ZnSbSe2I (space group C2/m) / r²SCAN / calculated band gap 1.53 eV
Hf2MoAs6 (space group C222), on the lattice of Nb2MoAs6 / r²SCAN+rVV10 / calculated band gap 0.00 eV
BiSe2 (space group C2/m), -2.4% uniaxial strain along [010] / rev-vdW-DF2 / calculated band gap 0.53 eV
CaAg2Ge2 (space group I4/mmm), +1.5% biaxial strain in the (001) plane / GGA-PBEsol / calculated band gap 0.00 eV
CsK2AsO4 (space group I-42m), +0.5% uniaxial strain along [110] / HSE06 / calculated band gap 5.21 eV
CO2 (space group P4_2/mnm), at 2 GPa / LDA / calculated band gap 6.78 eV
Sb2AsS2 (space group C2/m), +2.25% biaxial strain in the (001) plane / HSE06+D3 / calculated band gap 0.54 eV
Au5Cu3 (space group I4mm) / r²SCAN / calculated band gap 0.00 eV
NbW2Al (space group P4/mmm), P4/mmm order with 33% unlike pairs / HSE06 / calculated band gap 0.00 eV
Tl6WO12 (space group R-3) / PBE0-1/3 / calculated band gap 2.72 eV
CuAlSeTe (space group R3m) / HSE06 / calculated band gap 0.00 eV
MgZn5S3Te3 (space group P3m1), +0.75% uniaxial strain along [11-20] / LDA / calculated band gap 0.30 eV